Calculated properties

VSiC₂ (P3m1), neutral missing vanadium atom (site 1 of 2), 32-atom cell / GGA-PBE (remark: doubtful: the average over energy may be far from the value at the Fermi level itself, and can even change the other way) / N(E) within ~0.4 eV of EF: 0.394 states/eV per atom